Crystal; Functional; Ni-C distance in the transition state (breaking bond) [Å]; Magnitude of the transition state's imaginary frequency (rigid slab) [cm-1]; Net Bader charge on the adsorbate in the transition state [e]; Zero-point correction to the forward barrier [eV]
the reaction Ni(CH2CHCH2)* → Ni* + CH2CHCH2* on Al/Ni-terminated NiAl(110); rev-vdW-DF2; 2.40; 102; -1.11; -0.06